## the reaction Al(N(CH3)2)(hfac)* → Al(N(CH3)2)* + hfac* on Al/Cu-terminated η2-CuAl(001) (axes b < c < a), hfac: hexafluoroacetylacetonate
rev-vdW-DF2 results
remark: the barrier may be too low, as DFT didn't follow the whole path
aluminum-oxygen distance in the activated complex (bond being broken): 4.01 Å
absolute value of the transition-state imaginary frequency, frozen slab: 36 1/cm
net QTAIM charge on the adsorbate in the transition state: -2.38 e
ΔZPE‡ (forward): -0.06 eV